DFT results

halite-type Al₀.₆₇Sc₀.₃₃N with lutetium replacing 2.08% of the host cations, 0 GPa, Al₃₁Sc₁₆LuN₄₈ quasirandom supercell, single configuration by r2SCAN+rVV10 → N effective coordination number 5.8, mean bond length of nitrogen atoms 2.101 Å
boron-doped wurtzite Al₀.₆₇Sc₀.₃₃N (16.7% of cation sites), (0001) epitaxial film, 0% biaxial strain, alloy modeled by one Al₂₄Sc₁₆B₈N₄₈ SQS by r2SCAN+rVV10 → N effective coordination number 2.8, mean bond length of nitrogen atoms 1.782 Å
(Zn, Sn)-codoped w-AlN with Zn on 4.17% and Sn on 4.17% of cation sites, 0 GPa, Al₄₄Zn₂Sn₂N₄₈ quasirandom supercell, single configuration by r2SCAN+rVV10 → N effective coordination number 3.9, mean bond length of nitrogen atoms 1.899 Å
(Zn, Si)-codoped w-AlN with Zn on 8.33% and Si on 8.33% of cation sites, (0001) epitaxial film, +3% biaxial strain, alloy modeled by one Al₄₀Zn₄Si₄N₄₈ SQS by r2SCAN+rVV10 → N effective coordination number 3.8, mean bond length of nitrogen atoms 1.905 Å
layered hexagonal phase of Al₀.₈₃Sc₀.₁₇N with an indium cation fraction of 16.7%, constrained to stay flat, 0 GPa, Al₃₂Sc₈In₈N₄₈ quasirandom supercell, single configuration by r2SCAN+rVV10 → N effective coordination number 4.3, mean bond length of nitrogen atoms 2.011 Å
wurtzite Al0.75Sc0.25N with Ga on 8.33% of the cation sites, (0001) film at +1% biaxial strain, one quasi-random Al32Sc12Ga4N48 cell by r2SCAN+rVV10 → N effective coordination number 3.8, mean bond length of nitrogen atoms 1.943 Å
(Mg, Ti)-codoped w-AlN with Mg on 8.33% and Ti on 8.33% of cation sites, (0001) epitaxial film, -1% biaxial strain, alloy modeled by one Al₄₀Mg₄Ti₄N₄₈ SQS by r2SCAN+rVV10 → N effective coordination number 3.9, mean bond length of nitrogen atoms 1.893 Å
zinc blende GaN co-doped with 4.17% Mg and 2.08% Nb on the cation sites, 0 GPa, Ga₄₅Mg₂NbN₄₈ quasirandom supercell, single configuration by r2SCAN+rVV10 → N effective coordination number 4.0, mean bond length of nitrogen atoms 1.949 Å